First-principles data

Formula & Symmetry & Case & Theory & Remark & Result & measured \\
\hline
Hf$_{2}$Ta$_{2}$C$_{3}$ & R$\bar{3}$m & - & r²SCAN & - & shear modulus 182 GPa; Young's modulus 442 GPa & - \\
Pb2WO5 & C2/m & - & r²SCAN & - & elongation of the equilibrium shape 1.1; flatness of the equilibrium shape 1.34; share of the equilibrium shape on its main form of face 41 %; mean surface energy of the equilibrium shape 0.33 J/m²; formation energy of a 5 nm particle -1.825 eV per atom; sphericity of the equilibrium shape 0.91 & - \\
calcium metagermanate perovskite & Pnma & (111) facet & r²SCAN & from the mean of two faces 0.5 eV apart; about 1.1 eV more on a face of like energy & semilocal ionisation energy 6.10 eV; semilocal electron affinity 3.13 eV & - \\
BaGaF$_{5}$ & P2$_{1}$2$_{1}$2$_{1}$ & zinc substitutional on gallium (ZnGa) & the study of a defect (r2SCAN+rVV10, along one configuration coordinate) & - & defect's Huang-Rhys factor 27.8; room-temperature width of the acceptor's emission band 0.817 eV & - \\
Cu2BeSiTe4 & I-42m & (211) surface & r2SCAN+rVV10 & - & surface energy 0.6 J/m2 & - \\
BaBi$_{2}$F$_{8}$ & C2/m & - & an optimally tuned hybrid with spin-orbit coupling & - & calculated band gap 6.5 eV & - \\
Cs$_{2}$Li$_{2}$ZrS$_{4}$ & C222 & interstitial hydrogen (H$_{i}$) & the study of a defect in HSE06 (on r2SCAN+rVV10's structures) & - & defect's acceptor level by HSE06, above the valence-band top 2.26 eV; defect's deepest level by HSE06, from the nearer band edge 1.66 eV; interstitial hydrogen's donor level below the conduction-band bottom, by HSE06 1.66 eV & - \\
Cu$_{3}$AsS$_{4}$ & P$\bar{4}$3m & - & r²SCAN & - & energy of formation -0.3 eV/atom & Cu3AsS4 (enargite, Pmn21): formation enthalpy -179 kJ/mol (298.15 K) \\